Calculated properties

At the harmonic transition-state theory on RPBE//rev-vdW-DF2 level, CH<sub>3</sub>CH(CH<sub>2</sub>)CH<sub>3</sub>(ads) → CH<sub>3</sub>C(CH<sub>2</sub>)CH<sub>3</sub>(ads) + H(ads) on Al<sub>3</sub>Ta(110) (Al termination, Al precoverage 17.2 nm⁻²) (surface cell area 1.4 nm²) shows a log10 of the reverse reaction rate per site in s⁻¹ at unit coverages and 300 °C of 10.2.
According to one-shot HSE06 on r²SCAN+rVV10 orbitals and geometries, a freestanding (111)-oriented monoclinic ZrO<sub>2</sub> (P21/c) thin film with a thickness of 6 cation layers (bare, 1 Si substituting Zr per 49 Å² of cell area, dopants in the first cation layer at the surface) (remark: the same calculation in r2SCAN+rVV10 missed its lab check) has a silicon segregation energy ΔE<sub>seg</sub> (zero at the film center, negative = more stable) of -1.665 eV per Si.
At the r²SCAN+rVV10 level, an orthorhombic (Pca2_1) Hf<sub>0.5</sub>Zr<sub>0.5</sub>O<sub>2</sub>(001) ferroelectric capacitor with Pt(111) electrodes at zero bias (single-domain ordered-alloy film of 8 cation layers, abrupt interfaces, fcc-Pt coherently strained to the film, cubic fluorite as the polarization reference) (remark: the same calculation in HSE06 missed its lab check; the electrode is strained by up to 5.7%; an electrode reconstructed) shows a hole barrier Φ<sub>h</sub> at the interface with positive bound polarization charge of 1.50 eV.
According to PBEsol on HSE06 geometries, C on O's site next to La on Hf's site in monoclinic HfO2 (space group P21/c) (charge -2, spin 1/2, on the O site with 4 Hf at a mean 2.20 Å, about C1 symmetry, nucleus: O with 2 Hf at 1.97 to 2.05 Å and 1 La at 2.27 Å, 4.43 Å from the atom with the most spin) has an a<sub>iso</sub>(¹⁷O) of -10.2 MHz, an anisotropic ¹⁷O hyperfine coupling constant b (A∥ = a + 2b) of -2.82 MHz, a nuclear quadrupole coupling constant of ¹⁷O of 1.44 MHz and an integrated spin magnetization in the atom's Voronoi volume of 0.018 electrons.
At the r²SCAN+rVV10//rev-vdW-DF2 level, the reaction CN* → C* + N* on Al/Co-terminated CoAl(110) precovered with 3.3 I per nm² (surface cell area 0.91 nm²) (remark: the same calculation in rev-vdW-DF2 missed its lab check on clean surfaces' barriers; the slab's lower magnetic state isn't used) shows a forward barrier E<sub>a</sub>,fwd, referenced to the adsorbed reactant of 2.49 eV, a transition-state energy relative to the separately adsorbed products of 2.31 eV and a transition-state destabilisation relative to the clean surface, both energies referenced to the gas (positive = less stable) of 0.18 eV.
According to DD-r²SCAN, Se on O's site in monoclinic ZrO2 (space group P21/c) (on the O site with 4 Zr neighbours at a mean 2.21 Å, net spin 0 μB at charge +4 and 1 μB at charge +3, in a metastable form at charge +3) (remark: it has rearranged away from the named sites; one charge is never the lowest (negative U)) has a mass-weighted structural difference ΔQ = (Σ m<sub>i</sub> ΔR_i²)^½ between charge states +4 and +3 of 3.97 amu^½ Å and a peak atomic displacement for the +4/+3 charge-state pair of 0.35 angstrom.
At the HISS level, an O vacancy in amorphous In-Ga-Mg oxide (In:Ga:Mg = 1:1:1) (mean over sites, Fermi level at the conduction band minimum, against ½O2) (remark: a learned potential made the glass; not checked against measurements) shows an E<sub>f</sub> (q = +2) of 5.37 eV.
At the r²SCAN on HSE06 geometries level, Li on Al's site next to interstitial H in wurtzite AlN (space group P63mc) (charge +1, spin 1, about Cs symmetry, nucleus: Al with 4 N at 1.86 to 1.94 Å and 1 Li at 2.54 Å, 1.94 Å from the atom with the most spin, mean of 2 alike) (remark: the ground state is unsure; the isotropic part lacks core polarization) shows an isotropic component of the aluminum-27 hyperfine interaction of -12.2 MHz and a b(²⁷Al) = (A<sub>∥</sub> − A<sub>iso</sub>)/2 of 0.76 MHz.
According to r²SCAN with a full core hole, an O atom (neighbours Ga at 1.88 Å (which has 4 O), Zn at 2.07 Å (4 O), In at 2.10 Å (4 O), Zn at 2.49 Å (5 O); 2.48 Å from the defect) at an O vacancy (charge +2; the missing O was bonded to 1 In, 1 Ga and 2 Zn; nearest metals In at 2.2 Å, Zn at 2.3 Å, Ga at 2.5 Å, Zn at 2.6 Å and In at 3.6 Å) in amorphous indium gallium zinc oxide with an atomic ratio of In:Ga:Zn = 3:2:1 (spectral broadening 1 eV, measured ZnO peak used as the energy calibration standard) (remark: such values missed their lab check; a learned potential made the glass; includes a lasting rearrangement of the glass) has an E<sub>onset</sub> (O K-edge, σ = 0.25 Mb) of 532.16 eV, a spectral centroid E<sub>c</sub> of the oxygen K-edge absorption in the range 528 to 548 eV of 538.11 eV, an O K-edge XAS peak position (1st of 2 peaks) of 533.9 eV and an energy position of oxygen K-edge XANES peak 2 of 2 of 537.4 eV.
According to harmonic transition-state theory on rev-vdW-DF2, the reaction Ni(PF<sub>3</sub>)<sub>4</sub>* → Ni(PF<sub>3</sub>)<sub>3</sub>* + PF<sub>3</sub>* on Al/Ni-terminated NiAl(110) precovered with 4.9 C<sub>2</sub>H<sub>5</sub> per nm² (surface cell area 1.64 nm²) (remark: this method missed its lab check on clean surfaces' barriers; no saddle was found on the path; may be too fast, as any rise to the separated fragments isn't counted) has a 200 °C forward rate constant, log10(k/s⁻¹) of 0.2, a 300 °C forward rate constant, log10(k/s⁻¹) of 2.9, a 400 °C forward rate constant, log10(k/s⁻¹) of 4.9 and a common logarithm of the reaction probability per surface collision from the gas phase at 300 °C, layer blocking not included of -10.4.
At the one-shot HSE06 on r²SCAN+rVV10 orbitals and geometries level, a freestanding Hf<sub>0.5</sub>Zr<sub>0.5</sub>O<sub>2</sub> membrane with (001) faces and 6 cation layers, derived from the antipolar orthorhombic Pbca polymorph (indexed on a 10.0 × 5.2 × 5.1 Å cell, Hf and Zr in alternate planes, bare, doped with 1 Ti for Hf per 53 Å² cell, dopants in the outermost cation layer) (remark: not checked against measurements; the k-mesh can miss a band edge) shows an IP (surface near the dopants) of 7.93 eV, a far-side ionization potential (IP) of 7.84 eV, an electron affinity (EA) at the face closest to the dopants of 2.87 eV, an electron affinity (E<sub>vac</sub> − E<sub>C</sub>), far face of 2.77 eV and a computed band-gap energy (counting any surface states) of 5.1 eV.
At the PBEsol ΔSCF on r²SCAN+rVV10 geometries level, a C atom (in C2H6Ga; bonded to 3 H and Ga; one of 2 alike) of the adsorbed product of the step O-H* + GaMe3 → O-GaMe2* + CH4 on hydroxylated wurtzite ZnO(10-10) with 3.0 terminal OH, 3.0 bridging OH and 3.0 H<sub>2</sub>O per nm² (adsorbed at an areal density of 0.75/nm²) (remark: its lab check passed, but had no case like this; the product may have lower forms) shows a C 1s core-level binding energy (CLBE, from the surface's pre-adsorption vacuum level, aligned to one measured peak) of 288.49 eV.